Formula; System; Theory; Remark; Result
C_O accompanied by added H near the interface of an a-SiO2 layer on a-InGaZnO4 (model #2); a-InGaZnO4 side of interface 1, d = 3.7 Å; HISS; "one site in one model; a metastable level in HSE06; the glass itself may hold the carrier; the passivant doesn't stay bonded at the defect; includes a wider rearrangement of the stack; an unsure charge correction; its depth differs with its charge; the same calculation in HSE06 missed its lab check"; transition level above valence band of amorphous InGaZnO4 (+5/+3) 3.11 eV
an O vacancy with added NH near the interface of amorphous Al2O3 on amorphous InGaZnO4; 6.4 Å into the amorphous InGaZnO4 from interface 1; TASK; "one site in one model; one charge is only metastable; the glass itself may hold the carrier; the passivant doesn't stay bonded at the defect; the defect moves or rebonds away from this site; includes a wider rearrangement of the stack; an unsure charge correction; its depth differs with its charge; the same calculation in HSE06 missed its lab check"; "transition level above valence band of amorphous InGaZnO4 (+6/+5) -0.22 eV; transition level above valence band of amorphous InGaZnO4 (+6/+4) -0.04 eV"
V_O with added S near the a-HfO2/a-InGaZnO4 interface; a-HfO2 side of interface 1, d = 5.7 Å; HSE06; "one site in one model; a metastable level; the passivant doesn't stay bonded at the defect; includes a wider rearrangement of the stack; its depth differs with its charge; this method missed its lab check"; transition level above valence band of amorphous InGaZnO4 (+5/+4) 2.24 eV